isolated Mg⁰–Ba⁰ atom pair, lowest state found, E(AB) − E(A) − E(B) by scalar-relativistic MP2 (remark: not checked against measurements) -> pair potential V(r) at r = 1.2 Å 66.60 eV, pair potential V(r) at r = 1.3 Å 48.76 eV, pair potential V(r) at r = 1.4 Å 35.67 eV, pair potential V(r) at r = 1.5 Å 26.10 eV, pair potential V(r) at r = 1.6 Å 19.21 eV, pair potential V(r) at r = 1.8 Å 10.83 eV
gas-phase EI fragmentation CoO(OH) + e⁻ → [Co(OH)]⁺ + O + 2e⁻ by PBE0-D3(BJ)//ωB97X-D3(BJ) (remark: not checked against measurements) -> thermodynamic energy threshold E_thr at 0 K 12.31 eV
metal-ferroelectric-metal stack of (001)-oriented P4mm KNbO3 and Au(001) electrodes at zero bias, 17 cation planes thick, ending in NbO2, fcc Au strained to fit the film, abrupt single-domain model by r²SCAN+rVV10 (remark: not checked against measurements; sensitive to the k-mesh; carriers spilled into the film in r2SCAN+rVV10, so barriers and fields reflect a pinned band edge, not the interface) -> normal component of the electric field within the film (negative if directed against the polarisation) -0.1 MV/cm
clean In2O3(111), bixbyite (D5_3) structure, reaction InCl3(CO)* + CO(g) → InCl3(CO)2* at a top In atom (originally bonded to 5 O), 1.78 nm² surface cell by rev-vdW-DF2//r²SCAN+rVV10 (remark: not checked against measurements; a state may be metastable) -> reaction energy of the ligand's uptake -0.20 eV